Calculated properties

Crystal & Space group & Case & Functional & Remark & Result \\
\hline
gas-phase reaction Ru(cyclo[CHCHCHCHN])(EtCp) + Si(NH2)4 → Ru(cyclo[CHCHCHCHN])(NHSi(NH2)3) + EtCpH & - & second reactant: a molecular model of an amino group; surface modeled: silicon nitride; EtCpH: 1-ethylcyclopentadiene & r2SCAN-D4//ωB97X-D3(BJ) & not checked against measurements; the new group bends back onto the metal, which a surface may not allow & reaction enthalpy at 298 K 187.8 kJ/mol \\
tungsten disilicide & I4/mmm, #139 & Be_W defect, rich limits from the elemental reference phases or the onset of spontaneous vacancy formation, neglecting secondary compound phases & PBEsol on r2SCAN geometries & not checked against measurements; may not be converged with the cell's size & solution energy (W-rich, Be from bulk Be) 3.52 eV; solution energy (Si-rich, Be from bulk Be) 2.18 eV \\
substrate-free film of 10 cation layers cut parallel to (0001) from a wurtzite-type ZnO crystal (P63mc) & - & 2×2 supercell, 2 F⁻ adsorbed on the positive surface and as many H⁺ on the negative surface per 36 Å² cell & r2SCAN+rVV10 & not checked against measurements; rough & energy of a triplet state above the singlet 2.5 eV \\
2H-aluminum nitride & - & Y_Al–Ti_Al complex, charge -1, spin 1, about Cs symmetry, nucleus: Y with 5 N at 2.12 to 2.80 Å, part of the defect, 3.11 Å from the atom with the most spin & HSE06 & - & net spin on the atom (in its Voronoi cell) 0.056 electrons; net p spin on the atom (in its PAW sphere) 0.006 electrons; net d spin on the atom (in its PAW sphere) 0.048 electrons; net f spin on the atom (in its PAW sphere) 0.005 electrons \\
Si–O bond cleavage in Si(OH)₃-OSi(OH)₂F (a cluster model of SiO₂) by HF₂⁻ in aqueous solution & - & extra explicit waters: 3, etchant: 1 M, mechanism: associative & LC-ωPBE-D3(BJ)/SMD//B3LYP-D4 & this method missed its lab check & Gibbs energy of the reactant complex relative to the separated reactants (25 °C) -1.9 kJ/mol; Gibbs energy of the first transition state relative to the separated reactants (Si-F forms, 25 °C) 50.8 kJ/mol; Gibbs energy of the intermediate relative to the separated reactants (adduct, 25 °C) 19.3 kJ/mol; Gibbs energy of the second transition state relative to the separated reactants (Si-O breaks and H transfer, 25 °C) 31.3 kJ/mol; Gibbs energy of the product complex relative to the separated reactants (25 °C) 8.2 kJ/mol \\
hydroxylated Al₂O₃(0001) of the α phase, with 15.3 bridging OH groups per nm² & - & reaction O-H* + O-W(NtBu)2(NMe2)* → (O)2W(NtBu)2* + HNMe2 (later ligand exchange; following O-H* + W(NtBu)2(NMe2)2 → O-W(NtBu)2(NMe2)* + HNMe2; the grafted W is bonded to one O and two OH of the surface), 1.37 nm² supercell & HSE06-D3(BJ)//r2SCAN+rVV10 & r2SCAN+rVV10 missed its lab check on barriers & activation barrier 0.12 eV; reverse barrier (from the adsorbed products) 0.12 eV \\
In-Ga-Zn oxide (amorphous, 2:3:1 metal atomic ratio) & - & O atom (bonded to 2 In, 1 Ga and 1 Zn; 3.45 Å from the defect) at an O vacancy holding one H (charge +1; as H on metal; the missing O was bonded to 2 In and 2 Ga; nearest metals In at 2.1 Å, Ga at 2.2 Å, Ga at 2.4 Å, In at 2.5 Å and Zn at 2.9 Å) & LAK on r2SCAN geometries & such values missed their lab check; a learned potential made the glass & quadrupole coupling C_Q of ¹⁷O -1.99 MHz \\
Si2N2O & - & recoiling Si atom, sinoite structure, axes c < b < a, bonded to 3 N and 1 O, 200-atom cell at 0 K, kicked about 3° off [001], 12° from pointing at a bonded neighbour, on a line that passes 0.2 Å from the Si atom 4.8 Å ahead & r2SCAN molecular dynamics & not checked against measurements & energy stored in the relaxed damage (after a recoil of 22.6 eV) 8.76 eV; energy stored in the relaxed damage (after a recoil of 24.8 eV) 8.60 eV \\
ruthenium aluminide & Pm-3m, #221 & atomic oxygen adsorbed on the (110) surface, bulk-terminated (5 4 -1) vicinal surface with [1-11] steps and 10.9 Å wide terraces, O in a step site with 10.3 Å of step per O, coordinated to 1 Al of the step edge, 1 Al of the terrace and 1 Ru of the step edge & PBEsol & not checked against measurements & energy relative to its best terrace site 0.03 eV \\
amorphous InGaO_x (In/Ga = 1/5) & - & In atom (with a share of the trapped electrons; neighbours O at 2.14, 2.20 and 2.22 Å; nearest metal Ga at 2.70 Å; 2.21 Å from the defect) at an O vacancy holding one H (charge -1; as H on metal; the missing O was bonded to 1 In and 2 Ga; nearest metals Ga at 1.6 Å, Ga at 2.0 Å, In at 2.2 Å, Ga at 3.3 Å and Ga at 3.3 Å) & r²SCAN & such values missed their lab check, which had only other elements; a learned potential made the glass; metals trap two of the electrons, and in HSE06 such forms are almost never as stable as charge +1 & quadrupole coupling C_Q of ¹¹⁵In -373 MHz; field-gradient asymmetry η 0.35 \\
densified amorphous SiO2 & - & reaction Si-O + H2 → Si-H + H-O of one molecule with one Si-O bond, at one 1.62 Å bond picked as typical, with the attacked Si bonded to 4 O, and the leaving O to 2 Si at an angle of 137° to the bond & rev-vdW-DF2 on r2SCAN+rVV10 geometries & barely checked against measurements; the glass is a bond-switching model; probably about 0.2 eV too low, to judge by coupled cluster on molecules & transition-state energy (relative to the free gas and the empty glass) 2.68 eV; activation barrier (from the molecule's lowest state beside the bond) 2.24 eV \\
aqueous cleavage of the B-O bond of BF2-OSi(OH)3 (a cluster model of borosilicate glass) by HO2⁻ (keeping its O-O bond) & - & extra explicit waters: 3, etchant: 1 M, mechanism: associative & ωB97M-V/C-PCM//B3LYP-D4 & this method missed its lab check; the change with temperature is unreliable; rough, as its top isn't a saddle & log10 of the Eyring rate per bond in s⁻¹ (80 °C, 1 mol/L of etchant) -3.8 \\
adsorbate-free Cu (100) facet & - & Cl atom (bonded to 4 Cu of the surface) of reacted SiH2Cl2 (split into ClH2Si (on Cu) and Cl (on Cu)), 0.99 nm⁻² coverage & r2SCAN+rVV10 & other products may be lower & shortest bond length Cl-Cu (to the surface) 2.43 Å; longest bond length Cl-Cu (to the surface) 2.49 Å; height above the adsorbate-free surface's top heavy atom 1.7 Å \\
wurtzite GaN & P63mc & As on N's site next to Ca on Ga's site, charge 0, spin 1/2, about C3v symmetry, nucleus: N with 3 Ga at 1.88 to 1.91 Å and 1 Ca at 2.19 Å, 3.52 Å from the atom with the most spin, mean of 3 alike & HSE06 & - & isotropic ¹⁴N hyperfine coupling a 1.50 MHz; axial ¹⁴N hyperfine coupling b (A∥ = a + 2b) 1.08 MHz; quadrupole coupling eQVzz/h of ¹⁴N -2.95 MHz; field-gradient asymmetry η 0.13; net spin on the atom (in its Voronoi cell) 0.019 electrons; net s spin on the atom (in its PAW sphere) 0.001 electrons \\
beta-silicon nitride & - & V_N–C_Si complex, at the N site with 3 Si neighbors (average distance 1.73 Å), spin moment 0 μB in the +1 charge state and 1 μB in the 0 charge state & DD-r2SCAN & - & mass-weighted displacement ΔQ between the charge states (+1/0) 1.11 amu^½ Å; largest displacement of an atom between the charge states (+1/0) 0.22 Å \\
the reaction SiCl3OCH(CH2N(CH3)2)(CH3)* → dmap* + SiCl3* on Ni/Si-terminated NiSi(010) (axes b < a < c) & - & dmap: 1-dimethylamino-2-propoxide & optB88-vdW//rev-vdW-DF2 & not checked against measurements; the surface itself rearranges & reaction energy (each species adsorbed separately) -0.91 eV \\
In-Ga-Zn oxide (amorphous, 1:3:6 metal atomic ratio) & - & O atom (bonded to 1 Ga and 2 Zn at 1.83 to 1.99 Å), defect-free, melt-quenched sample 8 & r²SCAN & such values missed their lab check; a learned potential made the glass & quadrupole coupling C_Q of ¹⁷O 4.07 MHz; field-gradient asymmetry η 0.75 \\
N at the Σ13 (510)[001] symmetric tilt grain boundary in bcc W & - & interstitial, 1.3 solute atoms per nm² & PBEsol with spin–orbit coupling + Landauer transport & the same calculation in r2SCAN missed its lab check on pure metals' clean boundaries; may not be converged & specific resistance added to the clean boundary's 0.173 fΩ m²; specific resistance 1.12 fΩ m²; mean electron reflection probability 47.6 %; Landauer conductance per area 0.4260 ×10¹⁵ S/m² \\
one selenium atom on free-standing monolayer hexagonal BN with a 21.8° tilt boundary made of pentagons and heptagons, with N–N bonds & - & relaxed defect has inequivalent sides, one taken as the top & transition-state theory on HSE06-D3(BJ) on r2SCAN+rVV10 geometries & not checked against measurements; bonds of the sheet break open; the atom probably desorbs more easily than it passes; rough, by a factor of ten or more; no tunnelling & log10 of the rate of crossing the barrier through the sheet in s⁻¹ (from where it lands from above, 25 °C) -59.5; log10 of the rate of crossing the barrier through the sheet in s⁻¹ (from where it lands from above, 400 °C) -19.4 \\
amorphous InGaZnO₄ surface with 6.9 OH groups per nm² & - & band of the Ga-O stretch of O bonded to two Ga and two Zn (one mode per cell) at the reacting site before the step O-H* + O-ZnEt* → (O)2Zn* + C2H6 (earlier: ZnEt2 binds at O-H and loses Et as C2H6), cell area 1.2 nm² & PBEsol & such values missed their lab check in r2SCAN+rVV10; one small patch, and a learned potential made the glass; less sure, as it couples to atoms that were held & harmonic wavenumber 485 cm-1 \\
bare monoclinic-phase HfO₂ (-111) substrate & - & F atom (bonded to 2 Hf of the surface) of the adsorbed product of the step WF6 → WF5* + F*, 0.76 nm⁻² coverage & r2SCAN ΔSCF on r2SCAN+rVV10 geometries & its lab check passed, but had no case like this; the product may have lower forms & core-level F 1s binding energy (from the vacuum level of the adsorbate-free surface, calibrated to one measured line) 689.39 eV \\
In-Ga-Zn oxide (amorphous, 1:2:1 metal atomic ratio) & - & In atom (bonded to 6 O; 3.96 Å from the defect) at interstitial H (charge +1; as a hydroxyl; nearest metals Ga at 2.5 Å, Zn at 2.5 Å, Zn at 2.6 Å, In at 2.8 Å and Ga at 3.0 Å) & HSE06 on r2SCAN geometries & such values missed their lab check, which had only other elements; a learned potential made the glass & quadrupole coupling C_Q of ¹¹⁵In 193 MHz \\
O interstitial near the amorphous Al₂O₃/amorphous InGaZn₄O₇ interface & - & d = 0.1 Å from interface 1 into a-Al₂O₃, bonding: 2 O (q = +2), 2 Al + 3 Zn (q = -2) & TASK & one site in one model; a metastable level in HSE06; the glass itself may hold the carrier; not converged with the cell's size; its depth differs with its charge; the same calculation in HSE06 missed its lab check & transition level above valence band of amorphous InGaZn4O7 (+2/+1) 0.32 eV \\
gaseous ScCl3(CO) & - & name: carbonyltrichloroscandium & G0W0@ωB97X-D3(BJ)//ωB97X-D3(BJ) & not checked against measurements & binding energy of occupied level 1 (counted from the highest, with levels of like energy grouped) 11.5 eV; binding energy of occupied level 2 (counted from the highest, with levels of like energy grouped) 12.0 eV; binding energy of occupied level 3 (counted from the highest, with levels of like energy grouped) 12.6 eV; binding energy of occupied level 4 (counted from the highest, with levels of like energy grouped) 13.1 eV; binding energy of occupied level 5 (counted from the highest, with levels of like energy grouped) 16.9 eV; binding energy of occupied level 6 (counted from the highest, with levels of like energy grouped) 18.7 eV \\
Ar at the Σ3 (111)[1-10] symmetric tilt grain boundary in bcc Mo & - & one solute atom per 0.69 nm² & r²SCAN & only its sign was checked against measurements & Rice-Wang change in the work of separation per solute atom (negative if embrittling) (solute at its most stable site on either fracture surface) -6.67 eV; change in the work of separation per area (solute at its most stable site on either fracture surface) -1.55 J/m² \\
the aqueous equilibrium [Hf(C2H5NO2)(OH)2(H2O)3]²⁺ + C2H5NO2 ⇌ [Hf(C2H4NO2)(C2H5NO2)(OH)(H2O)3]²⁺ + H2O & - & ligand, in any protonation state: glycinate & ωB97M-V/SMD//B3LYP-D4 with 12 explicit outer waters & not checked against measurements, and ωB97M-V/SMD's mean absolute error on binding constants is 2.5 log units & log10 of the equilibrium constant at 25 °C 0.4; standard Gibbs energy of reaction at 25 °C -2.4 kJ/mol \\
ordered ZnSe₀.₂₅S₀.₇₅ & P-43m, #215 & Zr_Zn defect, chemically ordered alloy, elemental reservoirs (Δμi = 0 for all species) & HSE06 & a hybrid suits this metal reservoir poorly; not checked against measurements & formation energy with Fermi level in mid gap 0.08 eV; most stable charge with Fermi level in mid gap 2 e; formation energy with Fermi level at valence band top (charge +2) -2.95 eV; formation energy with Fermi level at valence band top (charge +1) -1.38 eV; formation energy with Fermi level at valence band top (charge 0) 1.20 eV \\
single Li atom on suspended pristine single-layer 1H-WSe₂, 2% biaxial tension applied & - & - & RPBE on r2SCAN+rVV10 geometries & the same calculation in r2SCAN+rVV10 missed its lab check & binding energy (at its deepest site, against the free atom, positive if bound) 0.98 eV; energy relative to the free atom (at the transition state for passing through) 1.69 eV \\
adsorbate-free Rh (111) facet & - & C atom (in C10H10Co2O4; bonded to O and Co, and to 3 Rh of the surface) of reacted dicobalt hexacarbonyl tert-butylacetylene (split into C10H10Co2O4 (on Rh) and 2 × CO (on Rh)), 1.01 nm⁻² coverage & r2SCAN ΔSCF on r2SCAN+rVV10 geometries & not checked against measurements; other products may be lower & core-level C 1s binding-energy shift (relative to C bonded to O and Co in gaseous CCTBA, a mean over 6 such atoms, after adding the adsorbate-free surface's work function) -2.63 eV; initial-state part of the C 1s shift (relative to C bonded to O and Co in gaseous CCTBA, a mean over 6 such atoms, after adding the adsorbate-free surface's work function) 0.34 eV; final-state (screening) part of the C 1s shift (relative to C bonded to O and Co in gaseous CCTBA, a mean over 6 such atoms, after adding the adsorbate-free surface's work function) -2.97 eV \\
SiIOH* → OH* + SiI* on Si-terminated tetragonal MoSi₂(112) & - & - & harmonic transition-state theory on rev-vdW-DF2 & this method missed its lab check on barriers & log10 of the forward rate constant in s⁻¹ (200 °C) 8.6; log10 of the forward rate constant in s⁻¹ (300 °C) 9.2; log10 of the forward rate constant in s⁻¹ (400 °C) 9.7 \\
amorphous InZnO_x (In/Zn = 5/1) & - & O atom (of those within 4 Å) whose 1s level changes most at an O vacancy holding one H (charge -1; with two electrons trapped on metals) & r²SCAN & such values missed their lab check; a learned potential made the glass; most sites may ionize in a larger cell; some sites aren't minima in HSE06; most sites are probably less stable than at charge +1 & size of the quadrupole coupling C_Q of ¹⁷O (mean over 13 sites) 3.06 MHz; size of the quadrupole coupling C_Q of ¹⁷O (lowest of 13 sites) 0.80 MHz; size of the quadrupole coupling C_Q of ¹⁷O (highest of 13 sites) 5.44 MHz; scatter (1σ) of the size of the quadrupole coupling C_Q of ¹⁷O (over 13 sites) 1.22 MHz; size of the quadrupole coupling C_Q of ¹⁷O (mean over the 4 sites where it's bonded to 3 In) 3.85 MHz; size of the quadrupole coupling C_Q of ¹⁷O (mean over the 7 sites where it's bonded to 4 In) 2.57 MHz \\
reaction Ti(N(CH3)2)3(Cp)* → Ti(cyclo[CCHCHCHCH])(N(CH3)2)3* + H* on Si-terminated C54-TiSi2(111) precovered with 4.4 I per nm² & - & surface cell area 1.82 nm² & r2SCAN+rVV10//rev-vdW-DF2 & the same calculation in rev-vdW-DF2 missed its lab check on clean surfaces' barriers; the layer rearranges into a higher form than its reference, and a lower one may exist & activation barrier from the adsorbed reactant 1.13 eV; energy of the transition state relative to the gas-phase reactant 0.53 eV \\